DFT results

At the MACE-MPA-0 (machine-learned potential) level, orthorhombic AlCoCuTi (Pmm2) shows an E_form of -0.2 eV/atom.